Calculated properties

1. wurtzite AlN (P63mc), Si on Al's site next to interstitial N, charge +1, spin 1/2, about Cs symmetry, nucleus: Al with 4 N at 1.86 to 1.88 Å, 2.9 Å from the atom with the most spin: DFT-HSE06 (remark: the isotropic part lacks core polarization) isotropic hyperfine parameter a for ²⁷Al -13.0 MHz, ²⁷Al anisotropic hyperfine constant b (A∥ = a + 2b) 0.51 MHz
2. alpha-aluminum oxide, pair made of a Zr-for-Al substitution and a Cl-for-O substitution, charge +1, spin 1/2, about C1 symmetry, nucleus: Al with 6 O at 1.84 to 2.00 Å, 3.46 Å from the atom with the most spin: DFT-HSE06 (remark: the isotropic part lacks core polarization) isotropic hyperfine parameter a for ²⁷Al 21.8 MHz, ²⁷Al anisotropic hyperfine constant b (A∥ = a + 2b) 1.38 MHz